Simulation summary

compound & case & theory & remark & result \\
\hline
amorphous SiO2 with 4.1 OH per nm² & reaction O-[C3H9Si]* + AlH3(NMe3) → O-AlH2(NMe3)* + [C3H9Si]H (AlH3(NMe3) = trihydrido(trimethylamine)aluminium) at a full inhibitor layer of (dimethylamino)trimethylsilane (bound by SiMe3(NMe2) + H* → SiC3H9* + C2H7N; 2.8 per nm²), 1.45 nm² cell, gas at 10 Pa & transition-state theory on ωB97M-V//r²SCAN+rVV10 & not checked against measurements; one patch of a glass that a learned potential made; the slab has a lower form; with estimated vibrations & log10 of the net rate per site in s⁻¹ at 150 °C, ignoring competing reactions -7.7; log10 of the net rate per site in s⁻¹ at 250 °C, ignoring competing reactions -6.4; log10 of the net rate per site in s⁻¹ at 350 °C, ignoring competing reactions -5.5 \\
clean W(110) & reaction Hf(NMe2)4 → Hf(NMe2)3* + NMe2* (Hf(NMe2)4 = tetrakis(dimethylamido)hafnium) at a full inhibitor layer of butylsilane (bound by SiH3(nBu) → SiC4H11* + ½ H2; 4.7 per nm²), 1.48 nm² cell, gas at 10 Pa & transition-state theory on rev-vdW-DF2//r²SCAN+rVV10 & not checked against measurements; from a constrained structure, not a true saddle; the final products' energy is unknown; with estimated vibrations & log10 of the net rate per site in s⁻¹ at 150 °C, ignoring competing reactions -73.5; log10 of the net rate per site in s⁻¹ at 250 °C, ignoring competing reactions -60.8; log10 of the net rate per site in s⁻¹ at 350 °C, ignoring competing reactions -52.2 \\
bare Cu(111) & reaction HfCl4 → HfCl3* + Cl* at a full inhibitor layer of phenylphosphonic acid (bound by PhPO3H2 → PC6H6O3* + ½ H2; 4.7 per nm²), 1.48 nm² cell, gas at 10 Pa & transition-state theory on rev-vdW-DF2//r²SCAN+rVV10 & not checked against measurements; from a constrained structure, not a true saddle; the final products' energy is unknown; the inhibitors move aside, over an unknown barrier; the top may be a constrained point on the way into the layer; with estimated vibrations & log10 of the net rate per site in s⁻¹ at 150 °C, ignoring competing reactions -38.8; log10 of the net rate per site in s⁻¹ at 250 °C, ignoring competing reactions -31.3; log10 of the net rate per site in s⁻¹ at 350 °C, ignoring competing reactions -26.2 \\
bare (100) face of TiN & reaction [C4H7O2]* + MoCl5 → Cl* + [C4H7O2]MoCl4* at a full inhibitor layer of butanoic acid (bound by nPrCOOH → C4H7O2* + ½ H2; 5.6 per nm²), 1.78 nm² cell, gas at 10 Pa & transition-state theory on rev-vdW-DF2//r²SCAN+rVV10 & not checked against measurements; each molecule is taken to wait as the bound ion; from a constrained structure, not a true saddle; the adsorbed precursor is ionized, so this holds only at about one per cell; the final products' energy is unknown; with estimated vibrations & log10 of the net rate per site in s⁻¹ at 250 °C, ignoring competing reactions -27.5; log10 of the net rate per site in s⁻¹ at 400 °C, ignoring competing reactions -21.8; log10 of the net rate per site in s⁻¹ at 550 °C, ignoring competing reactions -18.2 \\
amorphous HfO$_{2}$ with 6.7×10¹⁴ OH/cm² & reaction MoO2Cl2 → MoO2Cl* + Cl* at a full inhibitor layer of 3-hexyne (bound by hexyne + H* → C6H11*; 2.5 per nm²), less one molecule per cell,, 1.19 nm² cell, gas at 10 Pa & transition-state theory on optB88-vdW//r²SCAN+rVV10 & not checked against measurements; from a constrained structure, not a true saddle; in the adsorbed product the ligand only bridges to the surface; no saddle was found; one patch of a glass that a learned potential made; the product can fall back, so it assumes a further step that takes 1 s; with estimated vibrations & log10 of the net rate per site in s⁻¹ at 250 °C, ignoring competing reactions 1.0; log10 of the net rate per site in s⁻¹ at 400 °C, ignoring competing reactions -2.3; log10 of the net rate per site in s⁻¹ at 550 °C, ignoring competing reactions -4.3 \\
clean Ru(10$\bar{1}$0) & reaction MoOCl4 → MoCl4* + O*, 0.92 nm² cell, gas at 10 Pa & transition-state theory on r²SCAN+rVV10 & this method missed its lab check on sticking probabilities; a bond of the adsorbed molecule is much longer than in the gas; a higher saddle may lie on the way; r2SCAN+rVV10's magnetism here may be an artefact; the product can fall back, so it assumes a further step that takes 1 s; with estimated vibrations & log10 of the net rate per site in s⁻¹ at 150 °C, ignoring competing reactions 4.2; log10 of the net rate per site in s⁻¹ at 250 °C, ignoring competing reactions 4.1; log10 of the net rate per site in s⁻¹ at 350 °C, ignoring competing reactions 3.9; log10 of the net rate per site in s⁻¹ at 450 °C, ignoring competing reactions 3.5 \\